| crystal | symmetry | case | theory | result |
|---|---|---|---|---|
| MoSn2 | No. 180 | - | r2SCAN | average volume per atom 21 Å³/atom |
| Fe5Co(103) slab | No. 123 | - | r2SCAN | surface energy 2.6 J/m2 |
| Ba2MnTiO6 | No. 225 | element: Ba | harmonic phonons (r2SCAN+U, with PBEsol+U's Born charges) | softest zone-centre optic mode frequency (r²SCAN+U, negative when imaginary) -84 cm⁻¹; highest Γ-point phonon frequency without LO-TO splitting (r2SCAN+U) 706 cm⁻¹; wavenumber of the softest cell-doubling mode from r²SCAN+U (negative when imaginary) -63 cm⁻¹; frequency of the most unstable phonon mode from r²SCAN+U (negative, or 0 if all modes are stable) -84 cm⁻¹; maximum phonon frequency ω_max calculated with r²SCAN+U 706 cm⁻¹ |
| In6IrO12 | No. 148 | - | Boltzmann equation in r2SCAN | coherence fraction κC/(κP + κC) at 300 K from r2SCAN BTE calculations 14.14 %; mean ratio of phonon line width to phonon frequency at 300 K (DFT-BTE, r2SCAN) 3.12 % |